Task: estimate the RPBE result for RbLiBa2Cl6 (space group P4/mmm, tetragonal) (at 3 GPa).
Answer: calculated electronic band gap 3.96 eV

Task: estimate the PBE result for TiSn2GeO8 (space group Cmm2, orthorhombic).
Answer: conduction-band effective mass 0.90 m_0

Q: What does PBE give for Mo3Cr3Si2 (space group R32, rhombohedral) (uniaxial strain ε = +1.5% along [0001])?
A: The average volume per atom is 13.3 Å3/atom.

Task: estimate the PBEsol result for WMoGeSi3 (space group Amm2, orthorhombic) ([100] axis strained by +3%, remaining dimensions unchanged) (remark: doubtful).
Answer: density of states N(E) averaged over approximately E_F ± 0.2 eV 0.113 states/eV per atom